## Nb₄SiTe₄ (Pbam)
r²SCAN+rVV10 results
mass per unit volume: 6.39 g/cc
decomposition energy (negative if stable): -98 meV atom⁻¹
cohesive energy of the solid: 5.37 eV per atom
N(E_F): 0.13 per eV per atom

## copper(II) chromate (CuCrO₄) (Cmcm)
r²SCAN+U results
mass per unit volume: 4.23 g/cc
decomposition energy (negative if stable): -36 meV atom⁻¹